SrSbS2I [P21/m], (010) surface, 10.5 Å film
functional: hybrid DFT (HSE06)
remark: doubtful: it includes the strain energy of another functional's geometry
surface energy: 0.14 J/m2

(11-20)-oriented KIrF$_6$ surface [R-3m], 15.2 Å thick film
functional: HISS
remark: doubtful: it includes the strain energy of another functional's geometry
surface energy: 0.05 J/m2